Simulation summary

formula & space group & theory & N(E) within ~0.4 eV of EF [states/eV per atom] \\
\hline
Ga₅BN₄P₂ & P3m1 & PBEsol & 0.066 \\